## Rh2BH (P63/mmc, #194)
DFT-PBEsol results
ωln: 20.9 meV
London magnetic penetration depth of the defect-free crystal: 42 nm
ξ0 (clean limit): 914 nm
spread of SC gap Δ(k) over the FS: 156 %
λ × mean-squared phonon energy: 533 meV²

## AuSrGe3 (I4mm, #107)
DFT-PBEsol results
ωln: 10.7 meV
London magnetic penetration depth of the defect-free crystal: 48 nm
ξ0 (clean limit): 1155 nm
λ × mean-squared phonon energy: 104 meV²

## PaAs (Fm-3m, #225)
DFT-PBEsol results
ωln: 11.3 meV
λ × mean-squared phonon energy: 15 meV²

## Hf4CN3 (Pm-3m, #221)
DFT-PBEsol results
ωln: 28.3 meV
London magnetic penetration depth of the defect-free crystal: 33 nm
ξ0 (clean limit): 269 nm
spread of SC gap Δ(k) over the FS: 47 %
λ × mean-squared phonon energy: 1034 meV²

## Mg3Sc (Fm-3m, #225)
DFT-PBEsol results
ωln: 17.8 meV
λ × mean-squared phonon energy: 99 meV²

## Bi3HgRh2 (Fmm2, #42)
DFT-PBEsol results
ωln: 9.5 meV
London magnetic penetration depth of the defect-free crystal: 60 nm
ξ0 (clean limit): 1216 nm
λ × mean-squared phonon energy: 56 meV²

## Nb2TaC3 (P63/mmc, #194)
DFT-PBEsol results
ωln: 26.8 meV
London magnetic penetration depth of the defect-free crystal: 62 nm
ξ0 (clean limit): 37 nm
spread of SC gap Δ(k) over the FS: 24 %
λ × mean-squared phonon energy: 1255 meV²

## Al2TiLi4 (I4/mmm, #139)
DFT-PBEsol results
ωln: 22.8 meV
λ × mean-squared phonon energy: 253 meV²

## ThAs (Fm-3m)
DFT-PBEsol results
ωln: 12.9 meV
λ × mean-squared phonon energy: 76 meV²

## Pb7Li4 (Immm, #71)
DFT-PBEsol results
ωln: 5.7 meV
London magnetic penetration depth of the defect-free crystal: 50 nm
ξ0 (clean limit): 349 nm
spread of SC gap Δ(k) over the FS: 23 %
λ × mean-squared phonon energy: 74 meV²

## Re3Mo5 (Im-3m, #229)
DFT-PBEsol results
ωln: 15.8 meV
London magnetic penetration depth of the defect-free crystal: 34 nm
ξ0 (clean limit): 24 nm
spread of SC gap Δ(k) over the FS: 36 %
λ × mean-squared phonon energy: 379 meV²

## ZrYN2 (I41/amd, #141)
DFT-PBEsol results
ωln: 33.6 meV
London magnetic penetration depth of the defect-free crystal: 40 nm
ξ0 (clean limit): 207 nm
spread of SC gap Δ(k) over the FS: 35 %
λ × mean-squared phonon energy: 887 meV²